Task: estimate the RPBE result for Au self-diffusion along the Σ11 (113)[1-10] symmetric tilt grain boundary in fcc Au (remark: the same calculation in r2SCAN missed its lab check).
Answer: Au vacancy formation energy 0.31 eV and Au self-interstitial formation energy 1.52 eV